crystal; symmetry; theory; result
Pd2Te; I4/mmm; r2SCAN meta-GGA; "plasma energy 6.69 eV; root mean square (RMS) electron velocity on the Fermi surface 8.04 ×10⁵ m/s; bulk resistivity × electron mean free path 8.97 ×10⁻¹⁶ Ω m²; plasma frequency along the direction where it is lowest 6.51 eV; maximum plasma energy ħω_p 7.04 eV; figure of merit ρλ along the optimal transport axis 8.09 ×10⁻¹⁶ Ω m²"
U2Co2In; P4/mbm; r2SCAN meta-GGA; "uranium 6d density of states at the Fermi energy per eV per uranium atom 0.43; uranium 5f density of states at the Fermi energy per eV per uranium atom 1.75; cobalt 3d density of states at the Fermi energy per eV per cobalt atom 0.51; indium 5s density of states at the Fermi energy per eV per indium atom 0.031; indium 5p density of states at the Fermi energy per eV per indium atom 0.29"
Ti3O4; Fmm2; r²SCAN+U shifted to the HSE06 gap; "long-wavelength refractive index 3.32; electronic dielectric constant 11.0; RI at 589 nm 3.52; long-wavelength birefringence 0.287; optical anisotropy Δn (589 nm) 2.752; direct optical absorption onset E_onset at 1 μm⁻¹ 1.61 eV"
InCu4Y2Ge3; P-4m2; r2SCAN meta-GGA; "interband imaginary permittivity ε″ at 0.5 eV 44; interband imaginary permittivity ε″ at 0.75 eV 40; interband imaginary permittivity ε″ at 1 eV 24; interband imaginary permittivity ε″ at 1.25 eV 17; interband imaginary permittivity ε″ at 1.5 eV 15; interband imaginary permittivity ε″ at 2 eV 19"
Ga2HgCaBr8; R-3; r²SCAN+rVV10; hole effective mass m_h* in the (001) plane 5.3 m_0
Zr4Sc15Y; P4/mmm; r2SCAN meta-GGA; "yttrium 4d density of states at the Fermi energy per eV per yttrium atom 1.52; scandium 3d density of states at the Fermi energy per eV per scandium atom 0.68; zirconium 4d density of states at the Fermi energy per eV per zirconium atom 0.98"
AlIrMnTa; F-43m; r2SCAN meta-GGA; formation energy per atom -0.6 eV/atom
Zn8Au3Y3; C2/m; r2SCAN meta-GGA; "stiffness matrix element C44 40.8 GPa; stiffness matrix element C55 30.3 GPa; stiffness matrix element C66 36.3 GPa; stiffness matrix element C15 1.7 GPa; stiffness matrix element C25 -18.1 GPa; stiffness matrix element C35 11.7 GPa"
SiS2; P2_1/c; r²SCAN+rVV10; electron effective mass m* 0.59 m_0
CuNiSr2Ge4; Amm2; r2SCAN meta-GGA; "plasma energy 4.29 eV; root mean square (RMS) electron velocity on the Fermi surface 5.94 ×10⁵ m/s; bulk resistivity × electron mean free path 16.5 ×10⁻¹⁶ Ω m²; plasma frequency along the direction where it is lowest 3.24 eV; maximum plasma energy ħω_p 5.09 eV; figure of merit ρλ along the optimal transport axis 11.7 ×10⁻¹⁶ Ω m²"
Sb3TeAt7; P3m1; r²SCAN+rVV10; "average Bader volume of Sb 25.5 Å3; average Bader volume of Te 41.8 Å3; average Bader volume of At 48.6 Å3"
ULiRbBr5; C2/c; r²SCAN+U; "effective density of states in the valence band at 300 K 7.4e+20 cm⁻³; splitting between the top valence band and the next same-spin band 0.00 eV; absolute VBM↑–VBM↓ separation 2.39 eV"